## Ge2 K3 O7 Sc1 in P6_3/mmc, #194
HSE06 results
calculated band gap: 4.9 eV

## Ru2Ir in Cm
r²SCAN results
resistivity times mean free path along worst axis: 7.05 ×10⁻¹⁶ Ω m²

## Cl2 P1 S4 Tl5 in Amm2, #38
r2SCAN+rVV10 results
mean Bader basin volume (Tl): 31.2 Å³
mean Bader basin volume (P): 10.4 Å³
mean Bader basin volume (S): 28.4 Å³
mean Bader basin volume (Cl): 29.6 Å³

## zirconium cobalt phosphide (Zr4CoP) in P4/mcc, #124
r²SCAN results
magnetic moment: 0.0 μB/atom

## C14H14BrNO5 in P2_1, #4
r2SCAN+rVV10 results
electron effective mass: 19.00 m_e

## F2 Fe2 O1 Ra2 Se2 in I4/mmm, #139
r²SCAN results
distance to the next valence band of its spin: 0.11 eV

## PbIr2O6 in P-31m
r²SCAN results
resistivity times mean free path along worst axis: 42.8 ×10⁻¹⁶ Ω m²
spin polarisation of current: 84 %

## Mg30MnSnO32 in P4/mmm
r2SCAN+U shifted to the HSE06 gap results
onset of direct absorption at 1 per μm: 3.00 eV
calculated onset above band gap: 0.33 eV
onset of direct absorption at 10 per μm: 3.46 eV
direct absorption at 589 nm: 0.00 per μm
efficiency of an ideal solar cell 0.5 μm thick by direct absorption: 4.3 %

## RbPbI3 in Pnma
r2SCAN+rVV10 results
field gradient Vzz (Rb): 0.63 ×10²¹ V/m²
field gradient's asymmetry (Rb): 0.75
quadrupole coupling size (Rb): 2.03 MHz
highest NQR line (Rb): 1.11 MHz
field gradient Vzz (Pb): -8.69 ×10²¹ V/m²
field gradient's asymmetry (Pb): 0.55

## rubidium aluminum fluoride (RbAlF4) in Pmmn, #59
HSE06 results
calculated band gap: 9.6 eV

## Mg-Zr compound MgZr3 in Pmmn, #59
r²SCAN results
volume: 23 Å³/atom

## vanadium aluminum germanide (V12Al3Ge) in Pmmm, #47
r²SCAN results
field gradient Vzz (Ge): 0.83 ×10²¹ V/m²
field gradient's asymmetry (Ge): 0.67
quadrupole coupling size (Ge): 3.93 MHz
highest NQR line (Ge): 0.631 MHz

## Hf-Ti-In compound Hf3Ti2In in Cmmm, #65
r²SCAN results
electrons per atom (filled shells, In 5p): 2.6
band centre from the Fermi level (filled shells, In 5p): -2.46 eV

## La-Y-Rh-Sn compound LaYRh4Sn2 in P-6m2, #187
r²SCAN results
electrons per atom (filled shells, La 5d): 2.0
band centre from the Fermi level (filled shells, La 5d): -2.42 eV
electrons per atom (filled shells, La 4f): 0.2
band centre from the Fermi level (filled shells, La 4f): -1.74 eV
electrons per atom (filled shells, Y 4d): 1.9
band centre from the Fermi level (filled shells, Y 4d): -2.46 eV

## F1 O1 P1 in Pna2_1, #33
r2SCAN+rVV10 results
mean Bader basin volume (P): 14.9 Å³
mean Bader basin volume (O): 15.6 Å³
mean Bader basin volume (F): 15.8 Å³

## sodium calcium manganese chloride (Na2CaMnCl6) in R3, #146
r2SCAN+U+rVV10 results
effective density of valence states at 300 K: 5e+20 per cm³
distance to the next valence band of its spin: 0.00 eV
distance to the valence top of the other spin: 0.79 eV

## I3 Nb1 Te1 in P2/c, #13
r2SCAN+rVV10 results
elastic constant (C46): -1.3 GPa

## Ca2Ni4AlP3 in P-4m2
r²SCAN results
interband ε2 (3 eV): 7.6
interband ε2 (5 eV): 7.4

## zinc beryllium selenide (ZnBeSe2) in Pmc2_1, #26
r²SCAN results
energy above hull: 23 meV/atom
cohesive energy: 3.45 eV/atom
density: 4.86 g/cm³

## copper indium ruthenium oxide (Cu2InRuO6) in P-1, #2
r²SCAN results
electron effective mass: 2.90 m_e

## cesium magnesium plutonium fluoride (CsMgPuF6) in Imma, #74
r²SCAN results
magnetisation: 0.38 T

## In-Ga-Al compound InGa2Al2 in P4/mbm, #127
r²SCAN results
states at the Fermi level: 0.39 per eV per atom

## strontium yttrium zirconium arsenide (Sr2YZrAs4) in P2/m, #10
r2SCAN+rVV10 results
nearest neighbours (Zr–As): 2.77 Å
nearest neighbours (Y–As): 2.88 Å
nearest neighbours (Sr–As): 3.06 Å

## nickel gallium chromium oxide (NiGa2CrO6) in C2/c, #15
r2SCAN+U results
electrons per atom (filled shells, Cr 3d): 3.9
band centre from the Fermi level (filled shells, Cr 3d): -3.19 eV
electrons per atom (filled shells, O 2p): 5.0
band centre from the Fermi level (filled shells, O 2p): -3.44 eV